DFT results

| compound | space group | case | functional | substitution energy [eV] |
|---|---|---|---|---|
| AgCNO | P2_1/m, #11 | Pb_{Ag}, site fraction 1/8 | rVV10 | 0.22 |